{"compound": "ordered W₀.₃₇₅Mo₀.₆₂₅", "space_group": "C2, no. 5", "system": "+2.4% (001) biaxial strain", "method": "PET-OMAD-S (machine-learned potential)", "elastic strain energy [meV atom⁻¹]": 21.42, "average in-plane stress (tensile positive) [GPa]": 9.186}
{"compound": "Hf3Zr3N4", "space_group": "Cm", "system": "+1% uniaxial strain along [001]", "method": "PET-OMat-S (machine-learned potential)", "elastic strain energy [meV atom⁻¹]": 1.263, "uniaxial stress (tension positive) [GPa]": 2.806}
{"compound": "ordered PbSe₀.₂₅Te₀.₇₅", "space_group": "P4/mmm, no. 123", "method": "PBE", "elastic modulus C44 [GPa]": 15.33, "ν (Hill average)": 0.242, "speed of sound (longitudinal, polycrystalline) [km/s]": 3.111, "polycrystalline shear wave velocity [km/s]": 1.816, "elastic Debye temperature θD [K]": 184.3}
{"compound": "BaCaPd₄P₄", "space_group": "I4/mmm, no. 139", "method": "r²SCAN", "average DOS within approximately ±0.2 eV of the Fermi level [states/eV per atom]": 0.302}
{"compound": "TiVCl₆", "space_group": "P3̄1m, no. 162", "system": "[0001] axis strained uniaxially by -0.8%", "method": "vdW-DF-cx", "magnetization M [μ_B/atom]": 0.2}
{"compound": "Li₆CSe", "space_group": "P6̄m2, no. 187", "method": "PBEsol", "heat of formation [eV atom⁻¹]": -0.2}
{"compound": "SrB6", "space_group": "Pm-3m", "method": "PBEsol", "remark": "without LO-TO splitting", "maximum zone-center phonon frequency (no LO-TO splitting) [cm-1]": 1227}
{"compound": "Sn₄S₂Se₃Te₃", "space_group": "P3m1, no. 156", "method": "r2SCAN+D3(BJ)", "ρ [g cm⁻³]": 5.804, "mean nearest-neighbour (NN) spacing [Å]": 2.758, "a-axis length [Å]": 3.886, "length of lattice vector c [Å]": 25.35, "average nearest-neighbor distance at the 6-coordinate Sn site [Å]": 2.771}